Calculated properties

zircon-type HfSiO4, hafnium-site titanium next to silicon-site aluminum, in its lowest form at each charge by HSEsol (remark: the supercell may bias an open shell's anisotropy; not checked against measurements) -> dE_f/dε for biaxial strain in the (001) plane, tension positive, q = 0 111 meV/%, strain derivative of the defect formation energy for uniaxial stress along [100] (tensile strain positive), charge state 0, minimum over defect orientations 22 meV/%, highest slope of formation energy vs. tensile strain among defect orientations, uniaxial stress along [100], charge 0 83 meV/%
zinc-blende ZnS(110) at one H2S per top Zn, of which 1/3 have split into SH and H, surface S atom (bonded to H and Zn, and to Hf of the adsorbate; accepting an H bond from S, donating an H bond to S; level with the adsorbate-free surface's top heavy atom) beside reacted HfCl4 (turned into Cl4H2HfS (with H2S from the slab, on S and Zn)), coverage 0.82 per nm² by r2SCAN ΔSCF on r2SCAN+rVV10 geometries (remark: its lab check passed, but had no case like this; the surface is metastable, as it has a lower form; other products may be lower) -> EB(S 2p3/2) (adsorbate-free surface E_vac = 0, calibrated to one experimental line) 167.13 eV, binding energy offset of the sulfur 2p3/2 photoemission peak from the substrate's own peak 0.76 eV, initial-state contribution to the S 2p3/2 core-level shift relative to the substrate peak 0.12 eV, screening component of the substrate-referenced sulfur 2p3/2 binding-energy shift 0.64 eV
alpha-cristobalite SiO2 (101) surface carrying 4.9 × 10¹⁴ single silanols/cm², those unreacted O-H bonds that were held in place (3 per cell) around the step O-H* + HfI4 → O-HfI3* + HI, 1.6 nm² cell by finite-field PBEsol (remark: not checked against measurements; each bond is taken as a local mode) -> sum of the infrared intensities of their stretching vibrations before the step, for light polarized along the surface normal 23 km/mol
gaseous Y(vinyl)3, name: trivinylyttrium by B2GP-PLYP-D3(BJ)//ωB97X-D3(BJ) (remark: not checked against measurements) -> vertical ionization energy 8.62 eV, IE_ad (rearranged cation structure) 5.12 eV, EA (adiabatic) 0.36 eV, VDE (anion) 0.77 eV
yttrium and vanadium co-doped HfO2, antipolar orthorhombic phase (Pbca), at 3.12% and 3.12% of cation sites, respectively, stress-free, one quasi-random Hf30YVO64 cell by r2SCAN+rVV10 -> effective CN of Y 6.8, mean bond length at Y sites 2.259 Å, effective CN of Hf 6.8, mean bond length at Hf sites 2.132 Å, effective CN of V 5.2, mean bond length at V sites 1.915 Å
amorphous InGaZnO4 of low density (5.53 g/cm³), O atom (neighbours In at 2.06 Å (which has 5 O), In at 2.07 Å (5 O), In at 2.23 Å (6 O)), defect-free, quenched sample 7, 1 eV broadening, energy scale calibrated to ZnO's measured peak by r2SCAN with a full core hole (remark: such values missed their lab check; a learned potential made the glass) -> O K-edge absorption onset at a cross section of 0.25 Mb 531.38 eV, normalized first moment of the O K-edge XAS spectrum over 528–548 eV 538.12 eV, energy position of peak 1 of 2 in the O K-edge X-ray absorption near-edge structure 533.1 eV, photon energy of O K-edge absorption peak 2 of 2 536.9 eV
fully strained Si0.5Ge0.5 epilayer on (001)-oriented silicon, Ge atom (bonded to 4 Si at 2.38 to 2.40 Å; 3.9 Å from the defect's centre; 0.7 Å into the Si0.5Ge0.5 from the interface) at a Si vacancy (charge 0; 2.0 Å into the Si from the interface) in a stack by HSE06 ΔSCF (remark: atoms' shifts narrowly missed their lab check; one small model of the interface) -> ΔBE(Ge 2p) vs. the interior average of defect-free Si0.5Ge0.5 -0.08 eV
gas-phase reaction W(CH3O)2F4 + CH3OH → W(CH3O)3F3 + HF by r2SCAN-D4//ωB97X-D3(BJ) (remark: the same calculation in ωB97M-V missed its lab check on transition metals' reaction enthalpies) -> reaction enthalpy ΔHr (298 K) 11.4 kJ mol⁻¹
regular Si–O bond near the SiO2/4H-SiC interface on the polar faces, 1.7 Å into the amorphous SiO2 from interface 1, the Si face, (0001), of 4H-SiC against SiO2, total charge 0, reaction: among the atoms of Si-O + HF, a step that breaks F-H and forms Si-F and O-H by HISS (remark: one path at one site in one model; not checked against measurements) -> energy of the initial state with respect to the neutral site plus free HF 0.52 eV, energy change from the isolated neutral site and gaseous HF to the final state 1.53 eV
cubic LiF in Fm-3m, mode I cleavage on (110), cut between atomic planes 1.41 Å apart, with Li and F outermost on both sides by r²SCAN -> unrelaxed separation energy at an opening displacement of 0.55 Å 0.605 J/m^2
amorphous 1:4:1 indium-gallium-zinc oxide, H atom (of a hydroxyl; nearest O at 0.969 and 1.97 Å; its O has Ga at 1.94 Å (which has 5 O), Ga at 1.95 Å (5 O)) at interstitial H (charge +1; as a hydroxyl; nearest metals Ga at 2.5 Å, Ga at 2.6 Å, Ga at 2.6 Å, Ga at 3.1 Å and Ga at 3.2 Å) by HSE06 on r2SCAN geometries (remark: such values missed their lab check, which had only other elements; a learned potential made the glass) -> C_Q(²H) 0.282 MHz, asymmetry parameter of the nuclear quadrupole interaction 0.03
zinc-blende ZnTe, zinc-site silicon, neutral, Si relaxed off the site, like an interstitial beside a vacancy, 1e20 defects/cm³ by HSE06 (partly with r2SCAN force constants) + T-matrix and Boltzmann transport (remark: the same calculation in r2SCAN missed its lab check) -> mean phonon relaxation rate due to defect scattering at 0.5 THz 0.20 ns⁻¹, mean phonon relaxation rate due to defect scattering at 1 THz 6.5 ns⁻¹, mean phonon relaxation rate due to defect scattering at 1.5 THz 53 ns⁻¹, mean phonon relaxation rate due to defect scattering at 2 THz 65 ns⁻¹
WN in Pm-3m, Mg on W's site by r²SCAN (remark: not checked against measurements) -> solution energy of Mg relative to bulk Mg and bulk W 1.12 eV
wurtzite Al0.67Sc0.33N(0001) capacitor with short-circuited W(110) electrodes, 8 cation planes thick, ordered alloy with zigzag chains of the rarer cation, bcc W strained to fit the film, abrupt single-domain model, with 1/3 N added for each outermost cation at its top interface, polarized toward the top interface, planes counted from the interface that the polarization points away from by r2SCAN+rVV10 (remark: not checked against measurements) -> DOS(EF) of cation plane 1 0.047 per eV per cation, DOS(EF) of cation plane 2 0.0046 per eV per cation, DOS(EF) of cation plane 3 0.00058 per eV per cation, DOS(EF) of cation plane 4 8e-05 per eV per cation, DOS(EF) of cation plane 5 9.1e-05 per eV per cation, DOS(EF) of cation plane 6 0.00053 per eV per cation
orthorhombic Ru2Si in Pnma, unsupported Ø 0.87 nm nanowire with [100] axial orientation, made, 24 atoms per repeat, as Ru16Si8, 300 K, current along the wire by RPBE on rescaled r2SCAN geometries (remark: not checked against measurements; partly reconstructed from the ideal cut) -> conductance in the ballistic limit 2.58 G₀, ballistic conductance normalised to cross-sectional area 0.331 ×10¹⁵ S/m², area-normalized ballistic conductance relative to bulk 0.661, σ/σ_bulk in the constant relaxation time approximation with τ = τ_bulk 0.668
reaction Ni(dmap)2(g) + 2 SiH4(g) → NiSi2(s) + Hdmap(g) + CH3N(CH3)CH2C(CH3)O(g) + 4 H2(g), Hdmap: 1-dimethylamino-2-propanol, dmap: 1-dimethylamino-2-propoxide by ωB97M(2) with measured sublimation enthalpies and rev-vdW-DF2's formation energy of the solid (remark: the same calculation in ωB97M-V missed its lab check) -> ΔH(298 K) of reaction -0.54 eV
the reaction NbCl5* → NbCl4* + Cl* on Si-terminated NbSi2(10-12) precovered with 13.7 Si per nm², 1.53 nm² cell by RPBE//rev-vdW-DF2 (remark: a ligand has nearly left the adsorbed molecule; the layer has a lower arrangement that the search missed; the surface itself rearranges) -> barrier height from the adsorbed reactant to the transition state 0.12 eV
the reaction Al(CH3)2(Cp)* → Al(CH3)(Cp)* + CH3* on Al/Ru-terminated RuAl(110) by r2SCAN+rVV10//rev-vdW-DF2 (remark: the same calculation in rev-vdW-DF2 missed its lab check; an adsorbate's ring lies on the surface, and has nearly left its metal; no saddle was found on the path; the slab's lower magnetic state isn't used) -> activation energy along the proposed path, from the adsorbed reactant 0.08 eV
hydroxylated wurtzite ZnO(10-10) with 3.0 terminal OH, 3.0 bridging OH and 3.0 H2O per nm², reaction O-H* + Ta(NMe2)5 → O-Ta(NMe2)4* + HNMe2 (first ligand exchange), 1.34 nm² cell by HSE06-D3(BJ)//r2SCAN+rVV10 (remark: r2SCAN+rVV10 missed its lab check on barriers; a barrierless path may exist; crowded by its periodic images) -> forward reaction barrier from the adsorbed state 0.08 eV, energy of the transition state above the separated reactants -0.89 eV, reverse activation energy from the adsorbed products 0.30 eV
zinc-blende AlAs in F-43m, Si on Al's site next to Si on Al's site, charge 0, Cs symmetry, local vibrational mode: the 3rd highest of 6 found about its light atoms, mostly of atoms other than the defect's Si and Si, in a phonon gap by r²SCAN (remark: its lab check passed, but had no case like this; the defect has a further local mode, which wasn't calculated) -> harm. freq. 317 cm-1, harmonic vibrational frequency (64-site supercell, single k-point) 316 cm-1, mode wavenumber in the harmonic approximation when both Si atoms in the defect are ³⁰Si rather than ²⁸Si 316 cm-1
a single Au adatom at a B step (with a triangular microfacet) of Pd(111) by transition-state theory on r2SCAN+rVV10 with PBEsol's prefactor (remark: this method missed its lab check on barriers; the slab's magnetism may be an artefact; the prefactor is assumed, and may be tenfold off) -> per-path rate constant for interlayer exchange down the step at 25 °C 1.2e+06 s⁻¹, per-path rate constant for interlayer exchange down the step at 100 °C 2e+07 s⁻¹, per-path rate constant for interlayer exchange down the step at 250 °C 4.7e+08 s⁻¹, per-path rate constant for interlayer exchange down the step at 400 °C 2.7e+09 s⁻¹
amorphous 3:2:1 indium-gallium-zinc oxide, O atom (bonded to 2 In, 1 Ga and 1 Zn; 3.00 Å from the defect) at interstitial H (charge +1; as a hydroxyl; nearest metals Ga at 2.5 Å, In at 2.6 Å, In at 2.7 Å, In at 2.8 Å and In at 2.8 Å) by HSE06 on r2SCAN geometries (remark: such values missed their lab check; a learned potential made the glass) -> oxygen-17 quadrupolar coupling C_Q 4.00 MHz
Si–O bond cleavage in SiF3-OSi(OH)3 (a cluster model of SiO2) by H3PO4 together with H3O⁺ in aqueous solution, 3 further explicit waters, etchant at 1 mol/L, its parts already together, associative path by LC-ωPBE-D3(BJ)/SMD//B3LYP-D4 (remark: this method missed its lab check; in ωB97M-V/SMD it lies below a neighboring minimum, so is no barrier from that side) -> G(TS1) − G(separated reactants) for Si–O bond formation with H transfer at 25 °C 30.9 kJ mol⁻¹
amorphous oxide of Ga and Zn in the atomic ratio 1:5, O atom (bonded to 1 Ga and 3 Zn at 1.93 to 2.07 Å), defect-free, quenched sample 6 by r2SCAN with semicore states (remark: such values missed their lab check; a learned potential made the glass) -> oxygen-17 quadrupolar coupling C_Q 2.42 MHz
H-terminated Ge(100)-(2×1), one H per dimer atom, with 4.7 HCl per nm² adsorbed, removal of one surface atom as GeHCl2(g), 1.28 nm² cell by HSE06//r2SCAN+rVV10 (remark: not checked against measurements; a rebuilt layer, which a real surface needn't reach; an upper bound) -> minimum removal energy over the sites sampled, any ligands coming from the surface 2.39 eV
gas-phase ligand exchange between VOCl3 and Al(C2H5)3 to form VO(C2H5)Cl2 and Al(C2H5)2Cl by r2SCAN-D4//ωB97X-D3(BJ) (remark: not checked against measurements; a lower saddle may exist; one step's saddle wasn't found in DFT) -> enthalpy change at 298 K from the separated reactants to the singlet activated complex of step 1 of 2 -35.1 kJ mol⁻¹
gas-phase reaction RhF5I + HI → RhF4I2 + HF by PBE0-D3(BJ)//ωB97X-D3(BJ) (remark: the same calculation in ωB97M-V missed its lab check on activation energies; spin-contaminated; a ground state's spin is unsure; a far lower saddle may exist) -> enthalpic barrier on the quartet potential energy surface at 298 K with respect to infinitely separated reactants -85.3 kJ mol⁻¹
amorphous oxide of In and Zn in the atomic ratio 1:5, Zn atom (bonded to 4 O; 3.74 Å from the defect) at an O vacancy (charge +2; the missing O was bonded to 1 In and 3 Zn; nearest metals Zn at 2.4 Å, Zn at 2.5 Å, Zn at 2.7 Å, Zn at 3.1 Å and In at 3.1 Å) by r²SCAN (remark: not checked against measurements; a learned potential made the glass; includes a lasting rearrangement of the glass; without the cell's charged background, about 0.2 eV higher per unit of positive charge; with the core hole its sign may differ) -> initial-state zinc 1s core-electron binding energy minus its mean value in the film without defects 0.29 eV, Zn 1s binding energy shift without final-state effects, relative to the same atom in the absence of the defect 0.14 eV
bare W(110), surface W atom (bonded to 10 W, and to Si of the adsorbate; 0.1 Å above the adsorbate-free surface's top heavy atom) beside the adsorbed product of the step SiH3(NiPr2) → SiH3* + NiPr2*, coverage 0.88 per nm² by r2SCAN ΔSCF on r2SCAN+rVV10 geometries (remark: its lab check passed, but had no case like this; the product may have lower forms) -> W 4f7/2 core-level binding energy relative to EF (calibrated against one experimental peak) 31.06 eV, binding energy offset of the tungsten 4f7/2 photoemission peak from the substrate's own peak -0.33 eV, initial-state contribution to the W 4f7/2 core-level shift relative to the substrate peak -0.18 eV, screening component of the substrate-referenced tungsten 4f7/2 binding-energy shift -0.15 eV
a-Ga2O3, O atom (of a hydroxyl; neighbours Ga at 1.89 Å (which has 5 O), Ga at 1.99 Å (4 O); H at 0.987 Å; 0.99 Å from the defect) at interstitial H (charge -1; as a hydroxyl; nearest metals Ga at 2.4 Å, Ga at 2.5 Å, Ga at 2.7 Å, Ga at 2.7 Å and Ga at 2.8 Å) by HSE06 ΔSCF on r2SCAN geometries (remark: a learned potential made the glass; metals trap two of the electrons; without the cell's charged background, about 0.2 eV higher per unit of positive charge) -> O 1s core-level binding energy shift relative to the O average in the defect-free film 0.51 eV
amorphous 4:1:1 indium-gallium-zinc oxide, In atom (bonded to 5 O at 2.03 to 2.36 Å), defect-free, quenched sample 6 by r2SCAN with semicore states (remark: such values missed their lab check, which had only other elements; a learned potential made the glass) -> quadrupole coupling constant C_Q of ¹¹⁵In 282 MHz
aqueous conversion of [MoO(C3H2O4)(OH)(H2O)2] (distorted octahedral, doublet, ligand bound by 2 carboxyl O) to [MoO(C3H3O4)(OH)2(H2O)2] (octahedral, doublet, ligand bound by 1 carboxyl O, protonated at carboxyl O), balanced by liquid water; ligand, in any protonation state: malonate by LC-ωPBE-D3(BJ)/SMD//B3LYP-D4 with no outer waters (remark: not checked against measurements) -> standard Gibbs free energy change at 25 °C 14.0 kJ mol⁻¹